First-principles data

With r2SCAN, we obtain for a pair made of a carbon interstitial and an aluminum substitutional (C_i–Al_Si) in diamond cubic Si (space group No. 227) (charge -1, Cs symmetry, local vibrational mode: the 3rd highest of 3, mostly of atoms other than the defect's C) a kinetic energy distribution (KED) fraction for one silicon atom 1.80 Å from the defect's carbon of 0.36, a kinetic energy distribution (KED) fraction for one silicon atom 1.78 Å from the defect's carbon of 0.30 and a kinetic energy distribution (KED) fraction for one silicon atom 1.75 Å from the defect's carbon of 0.17.
With r2SCAN, we obtain for a pair made of a hydrogen interstitial and calcium substituting for aluminum (H_i–Ca_Al) in α-Al2O3 (space group No. 167) (charge +1, C1 symmetry, local vibrational mode: the highest of 3, mainly a stretch of O-H) a proportion of the vibrational mode's kinetic energy localised on the hydrogen of the defect of 0.94, a mode kinetic energy fraction on O at 0.99 Å from the defect's H of 0.06 and an angle between the c axis and the displacement of the defect H atom of 38 degrees.
Calculations on a pair made of silicon on the nitrogen site and hafnium substituting for silicon (Si_N–Hf_Si) in β-Si3N4 (charge +4, Cs symmetry, local vibrational mode: the 3rd highest of 4 found about its light atoms, mostly of atoms other than the defect's Si, in a phonon gap) with r2SCAN (remark: further local modes may be missing; may lie within the host's longitudinal optical band) yield a fraction of the mode's kinetic energy on an N atom 1.75 Å from the defect's Si (larger fraction of 2 such atoms) of 0.26, a fraction of the mode's kinetic energy on an N atom 1.75 Å from the defect's Si (smaller fraction of 2 such atoms) of 0.22, a fraction of the mode's kinetic energy on a nearby N atom (larger contribution of 2 such atoms) of 0.11 and a fraction of the mode's kinetic energy on a nearby N atom (smaller contribution of 2 such atoms) of 0.11.
With r2SCAN, we obtain for a pair made of sulfur substituting for oxygen and carbon substituting for silicon (S_O–C_Si) in quartz (SiO2) (space group No. 154) (charge 0, C1 symmetry, local vibrational mode: the 2nd highest of 3, in a phonon gap) (remark: may lie within the host's longitudinal optical band) a proportion of the vibrational mode's kinetic energy localised on the carbon of the defect of 0.33, a fraction of the mode's kinetic energy on an O atom 1.39 Å from the defect's C (larger fraction of 2 such atoms) of 0.15, a mode kinetic energy fraction on O at 1.37 Å from the defect's C of 0.12, a fraction of the mode's kinetic energy on an O atom 1.39 Å from the defect's C (smaller fraction of 2 such atoms) of 0.11, a fraction of the mode's kinetic energy on a nearby Si atom (larger contribution of 2 such atoms) of 0.08 and a fraction of the mode's kinetic energy on a nearby Si atom (smaller contribution of 2 such atoms) of 0.08.
Calculations on a nitrogen interstitial (N_i) in wurtzite ZnO (space group No. 186) (charge 0, Cs symmetry, local vibrational mode: the highest of 3, mainly a stretch of O-N) with r2SCAN yield a proportion of the vibrational mode's kinetic energy localised on the nitrogen of the defect of 0.55, a mode kinetic energy fraction on O at 1.37 Å from the defect's N of 0.45 and an angle between the c axis and the displacement of the defect N atom of 48 degrees.
Calculations on a pair made of zirconium substituting for hafnium and carbon substituting for oxygen (Zr_Hf–C_O) in monoclinic HfO2 (charge +3, at a 3-fold site of O, C1 symmetry, local vibrational mode: the highest of 2) with r2SCAN yield a proportion of the vibrational mode's kinetic energy localised on the carbon of the defect of 0.60, a mode kinetic energy fraction on O at 1.39 Å from the defect's C of 0.30 and a mode kinetic energy fraction on O at 1.41 Å from the defect's C of 0.08.
With r2SCAN, we obtain for a pair made of a nitrogen interstitial and nitrogen substituting for carbon (N_i–N_C) in 4H-SiC (4H polytype, charge 0, Cs symmetry, local vibrational mode: the 4th highest of 5, in a phonon gap) a mode kinetic energy fraction on one of the two defect N atoms of 0.15, an E_kin(atom)/E_kin(mode) for the other of the two N atoms in the defect of 0.14, a fraction of the mode's kinetic energy on a Si atom 1.71 Å from the defect's N atom (largest fraction among 3 such atoms) of 0.12, a kinetic energy distribution (KED) fraction for one silicon atom 1.69 Å from the defect's nitrogen of 0.12, a kinetic energy fraction of the mode localized on the 2nd largest contributor of the 3 Si neighbors at 1.71 Å from the defect N of 0.09 and a fraction of the mode's kinetic energy on a Si atom 1.71 Å from the defect's N atom (3rd largest fraction among 3 such atoms) of 0.09.
With r2SCAN, we obtain for silicon on the hafnium site (Si_Hf) in HfSiO4 (space group No. 141) (charge 0, Cs symmetry, local vibrational mode: the 3rd highest of 4, mostly of atoms other than the defect's Si, in a phonon gap) (remark: the structure may be metastable in r2SCAN) a modal kinetic energy fraction (one Si at 2.55 Å from the defect Si) of 0.03.
With r2SCAN, we obtain for a pair made of a hydrogen interstitial and titanium substituting for hafnium (H_i–Ti_Hf) in ordered Hf0.5Zr0.5O2 (space group No. 7) (polar orthorhombic phase, Hf and Zr in alternate (001) planes, charge +1, C1 symmetry, local vibrational mode: the highest of 2, mainly a stretch of O-H) a proportion of the vibrational mode's kinetic energy localised on the hydrogen of the defect of 0.94 and a mode kinetic energy fraction on O at 0.97 Å from the defect's H of 0.06.
Calculations on a nitrogen interstitial (N_i) in indium gallium zinc oxide (InGaZnO4) (space group No. 10) (Ga and Zn ordered in rows, charge 0, C1 but nearly Cs symmetry, local vibrational mode: the highest of 2, mainly a stretch of O-N) with r2SCAN yield a proportion of the vibrational mode's kinetic energy localised on the nitrogen of the defect of 0.52 and a mode kinetic energy fraction on O at 1.35 Å from the defect's N of 0.48.
With r2SCAN, we obtain for a pair made of silicon substituting for indium and nitrogen substituting for oxygen (Si_In–N_O) in cubic In2O3 (charge 0, C1 symmetry, local vibrational mode: the 6th highest of 7 found about its light atoms, in a phonon gap) (remark: the structure may be metastable in r2SCAN) a fraction of the mode's kinetic energy on an O atom 1.72 Å from the defect's Si (larger fraction of 2 such atoms) of 0.22, a proportion of the vibrational mode's kinetic energy localised on the silicon of the defect of 0.12, a fraction of the mode's kinetic energy on an O atom 1.72 Å from the defect's Si (smaller fraction of 2 such atoms) of 0.11, a mode kinetic energy fraction on O at 1.71 Å from the defect's Si of 0.09, a mode kinetic energy fraction on In at 2.23 Å from the defect's N of 0.04 and a proportion of the vibrational mode's kinetic energy localised on the nitrogen of the defect of 0.04.
With r2SCAN, we obtain for an oxygen substitutional (O_Ge) in diamond-cubic Ge (at the measured lattice, charge -2, Cs symmetry, local vibrational mode: the 2nd highest of 2) a mode KE fraction on one Ge at 1.82 Å from defect O (higher of 2 values) of 0.32, a lesser of the fractional contributions to the mode kinetic energy from the 2 Ge neighbours 1.82 Å away from the O of the defect of 0.32, a proportion of the vibrational mode's kinetic energy localised on the oxygen of the defect of 0.28 and an angle between ⟨111⟩ and the displacement of the defect O atom of 21 degrees.